First-principles data

crystal, symmetry, method, imaginary part of the interband dielectric function at 3 eV, imaginary part of the interband dielectric function at 5 eV
Y2NbNi9, "P4/mmm, tetragonal", r2SCAN, 24, 6.5
La2NiPt, "P2_1/m, monoclinic", r2SCAN, 11, 8.9